| Crystal | Space group | Case | Method | Remark | Result | experiment |
|---|---|---|---|---|---|---|
| La2Cu2Al | Immm | (001) surface | r²SCAN | - | surface energy per unit area 0.94 J/m^2 | - |
| Sc₃TiO₆ (101̄1) surface | R3̄ | - | r²SCAN | may be polar | surface energy per unit area 1.51 J/m^2 | - |
| Ba₃Zn₂Ge₂ | Immm | - | r²SCAN | - | calculated band gap 0.00 eV | - |
| La5Si3O | I4/mcm | (112) surface | r²SCAN | - | work function 2.37 eV | - |
| Sc₃GaC | Pm3̄m | - | r²SCAN | - | formation energy from the elements -0.79 eV per atom | - |
| LaPt₅ | P6/mmm | - | r²SCAN | - | intrinsic resistivity at 300 K 22.2 μΩ·cm | - |
| CdBe₂Se₃ | Cc | - | Boltzmann equation in r²SCAN | - | ratio of coherence conductivity κc to total lattice thermal conductivity κL at room temperature (BTE with the r2SCAN functional) 1.52 %; κL anisotropy (max/min) at room temperature from the r²SCAN phonon BTE 1.10; lowest directional κL at room temperature (r2SCAN, phonon BTE) 7.91 W/mK; ⟨Γ/ω⟩ (phonon BTE, r2SCAN, 300 K) 0.86 %; mean κ_lat at room temperature obtained by solving the phonon Boltzmann equation with r2SCAN force constants 8.26 W/mK | - |
| SrBi₃O₆ | R3̄ | - | r²SCAN+rVV10 | - | volume 16.1 Å³ per atom | - |
| orthorhombic trinickel bis(arsenate) | - | - | HSE06 | - | κ-weighted median phonon MFP (HSE06, BTE, 300 K) 68.5 nm; relative contribution of four-phonon processes to the scattering of heat-carrying modes at room temperature, from the Boltzmann transport equation with HSE06 2.8 % | - |
| Ti₃Sn (100) surface | Pm3̄m | - | r²SCAN+rVV10 | - | surface energy per unit area 1.85 J/m^2 | - |
| CsCl-type MnHg | Pm-3m | - | r²SCAN+DMFT at 600 K with a fixed double counting, paramagnetic, from the conductivity under 0.5 eV | - | ħω_p (DMFT, σ(ω) integrated from 0 to 0.5 eV) 3.74 eV | - |
| In₃Se₂S₂ | C2/m | - | Meep, on r²SCAN+rVV10 | - | dense-line contrast of the mask 94.9 %; two-pitch best-focus delta of the mask 7.1 nm | - |
| Sr3Al2O6 | I4/mmm | - | HSE06 | - | calculated Eg (direct) 3.87 eV | Sr3Al2O6 (Pa-3): band gap = 6.3 eV |
| Ba₄ZnO | Cmcm | - | r²SCAN | - | max. atomic moment 0.23 Bohr magnetons; net magnetization 0.00 T; absolute spin polarisation at the Fermi level 0.00 %; lowest energy among non-FM spin configurations, referenced to FM -29 meV per magnetic atom | - |
| antiperovskite Ca₃BiN | Pm3̄m | - | r²SCANh, of the electrons alone, at long wavelengths | - | linear birefringence 0.000; refractive index n 2.974 | - |
| ordered Mg₀.₅Hg₀.₅Te | I4̄2d | temperature: 600, bands: hse06, carriers: holes, doping: 19 | perturbation theory (r²SCAN) | - | high-frequency dielectric constant used as input to AMSET 7.7 | - |
| Hf₂ZrN₄ | Pnma | - | r²SCAN+rVV10 | - | formation energy from the elements -1.93 eV per atom | - |
| dicalcium stannate (Ca₂SnO₄) | Pbam | - | a photodiode's simulation (drift-diffusion, with HSE06's gap and AMSET on r²SCAN's bands) | - | photodetector bandwidth 1.31 GHz; η × f_3dB 0.81 GHz; saturation current density J_sat 625.7 A/cm²; quantum efficiency at a wavelength of 266 nm 62 % | - |
| δ-molybdenum mononitride | P6₃mc | - | r²SCAN, for the best-conducting or the mean polarisation | above a zero of ε1 at 2.11 eV that is too damped to count | first plasmon energy Ep (best-conducting or mean polarisation) 13.47 eV | - |
| Sc₃Au₄Ga₇ | C2/m | - | r²SCAN | - | volume 17.8 Å³ per atom | - |
| Fe₈Co | I4/mmm | - | Meep, on r²SCAN | - | ER of the wire-grid polarizer (WGP) at 193 nm 6.2 dB; wire grid polarizer transmission (193 nm) 22 % | - |
| Gd₆TeO₁₂ | R3̄ | - | HSE06 | - | calculated band gap 4.47 eV | - |
| ordered BeGe₀.₅Si₀.₅As₂ | I4̄ | - | r²SCAN | - | r2SCAN phonon thermal conductivity in the a direction at room temperature from Boltzmann transport theory 59.26 W/mK; b-axis κl at room temperature obtained by solving the BTE with the r²SCAN functional 59.26 W/mK; lattice thermal conductivity κL in the c direction at room temperature from the phonon BTE with the r2SCAN functional 56.20 W/mK; phonon mean free path at 50% cumulative lattice thermal conductivity at room temperature (BTE, r2SCAN) 410.2 nm; lattice contribution to the thermal conductivity at room temperature (directional average, single isotope per element, r2SCAN + BTE) 61.39 W/mK; four-phonon scattering rate of heat-carrying phonons normalized to their total rate at room temperature (Boltzmann equation, r2SCAN functional) 5.9 % | - |
| Li₉NS₃ | Pm3̄m | - | the Bethe-Salpeter equation for an X-ray absorption spectrum (on r²SCAN's bands) | - | Bethe–Salpeter S 1s photoabsorption cross section at the lowest-energy peak 0.25 Mb | - |
| chalcopyrite CuBSe₂ | - | - | r²SCAN | - | r2SCAN phonon thermal conductivity in the a direction at room temperature from Boltzmann transport theory 6.92 W/mK; b-axis κl at room temperature obtained by solving the BTE with the r²SCAN functional 6.92 W/mK; lattice thermal conductivity κL in the c direction at room temperature from the phonon BTE with the r2SCAN functional 7.97 W/mK; phonon mean free path at 50% cumulative lattice thermal conductivity at room temperature (BTE, r2SCAN) 103.5 nm; lattice contribution to the thermal conductivity at room temperature (directional average, single isotope per element, r2SCAN + BTE) 7.53 W/mK; four-phonon scattering rate of heat-carrying phonons normalized to their total rate at room temperature (Boltzmann equation, r2SCAN functional) 6.6 % | - |
| BaAg4Te3 | Cmcm | (130) surface | r²SCAN+rVV10 | - | E_vac − E_VBM 4.34 eV | - |
| ordered Mg₀.₂Zn₀.₈Te | I4̄ | - | HSE06 | - | calculated band gap 2.36 eV | - |
| MgBeS₂ | I4̄2d | - | r²SCAN | - | r2SCAN phonon thermal conductivity in the a direction at room temperature from Boltzmann transport theory 25.52 W/mK; b-axis κl at room temperature obtained by solving the BTE with the r²SCAN functional 25.52 W/mK; lattice thermal conductivity κL in the c direction at room temperature from the phonon BTE with the r2SCAN functional 21.45 W/mK; phonon mean free path at 50% cumulative lattice thermal conductivity at room temperature (BTE, r2SCAN) 93.6 nm; lattice contribution to the thermal conductivity at room temperature (directional average, single isotope per element, r2SCAN + BTE) 25.02 W/mK; four-phonon scattering rate of heat-carrying phonons normalized to their total rate at room temperature (Boltzmann equation, r2SCAN functional) 5.5 % | - |
| Nd₃N₂ | P3̄m1 | - | r²SCAN | - | bulk modulus B 77 GPa | - |
| TaSiAs | P4/nmm | - | linear response in r²SCAN | - | EPC constant λ calculated with r2SCAN 0.28 | - |
| LiTaSiO5 | P21/c | - | r²SCAN | - | formation energy from the elements -2.99 eV per atom | - |
| calcium gallium sulfide (CaGa₂S₄) | P2₁/c | - | r²SCAN | - | phonon mean free path at 50% cumulative lattice thermal conductivity at room temperature (BTE, r2SCAN) 20.5 nm; four-phonon scattering rate of heat-carrying phonons normalized to their total rate at room temperature (Boltzmann equation, r2SCAN functional) 16.4 % | - |